{"formula": "Al2YLaO6", "sg": "I-42m, tetragonal", "case": "at 1.5 GPa", "xc": "PBE", "remark": "doubtful", "hole mass (harmonic mean over directions) [m_e]": 1.102}
{"formula": "HfSiC2", "sg": "R3m", "xc": "revPBE", "remark": "doubtful", "hole mass (harmonic mean over directions) [m_e]": 1.379}